Q: What does GGA-PBEsol give for neutral antisite C on the Si sublattice (C_{Si}) in C2NbSi (space group P6_3mc) (supercell of 32 atoms)?
A: The density of states N(E) averaged over approximately EF ± 0.4 eV is 0.346 states/eV per atom.